First-principles data

PBE0-D3(BJ) predicts that gaseous [Ag(NH2)]2 has a minimum Ag-N distance from the central atom to a ligand of 2.224 Å, a longest center-to-ligand Ag-N distance of 2.227 Å, an IAO partial charge of the central Ag atom of 0.56 e, a QTAIM atomic charge q(Ag) at the central atom of 0.48 e and a separation of the two central atoms of 2.741 Å.
ωB97M-V/SMD//B3LYP-D4 predicts that the aqueous cleavage of the Si-C bond of Si(OSiH3)3-CH3 (a cluster model of a low-k organosilicate) by HF with H3O⁺ (3 further explicit waters, etchant at 1 mol/L, its parts already together, associative path) (remark: this method missed its lab check) has a relative Gibbs energy of the pre-reactive complex (25 °C, separated reactants as zero) of 35.8 kJ/mol, a ΔG_TS1 referenced to the separate reactants (Si–F bond making and H transfer, T = 25 °C) of 89.6 kJ/mol, a Gibbs energy of the addition intermediate at 25 °C measured from the isolated reactants of 79.9 kJ/mol, a ΔG of TS2 vs. separated reactants (Si–C cleavage + H transfer, 25 °C) of 174.1 kJ/mol and a ΔG of the product complex vs. separated reactants (25 °C) of -76.2 kJ/mol.